DFT results

- germanium (100) surface in the 2×1 reconstruction with one hydrogen atom at each end of every dimer, etch step (*Ge)2(*GeH)Ge• + FNO(g) → (*Ge)2(*GeH)GeF + NO(g) (the dangling bond taking F from FNO), computational cell spanning 1.28 nm² in the surface plane: HSE06-D3(BJ)//r2SCAN+rVV10 (remark: not checked against measurements) reaction energy (from the separated reactants to the separated products) -2.07 eV, reaction energy (from the separated reactants to the adsorbed products, before desorption) -2.24 eV, desorption energy of the gaseous product 0.17 eV
- decomposition of adsorbed Al(CH3CH(CH2)CH3)Cl2 to surface-bound Al(CH3CH(CH2)CH3)Cl and one Cl adatom on the Al-terminated (100) surface of NiAl: rev-vdW-DF2 (remark: this method puts whole depositions too far uphill) reaction energy (each species adsorbed separately) 0.03 eV
- CCHCHCHCC* → CCHCHCHC* + C* on Pt(111): r2SCAN+rVV10//rev-vdW-DF2 (remark: not checked against measurements) reaction energy (each species adsorbed separately) -0.63 eV
- reaction [CH3][N]1[SiH]2[N]([CH3])[C]12[CH3]* → cyclo[C(CH3)N(CH3)SiHN(CH3)]* on Ni/Si-terminated NiSi(010) (axes b < a < c): rev-vdW-DF2 (remark: not checked against measurements; a pose with a barely broken bond is lower) reaction energy (each species adsorbed separately) -0.13 eV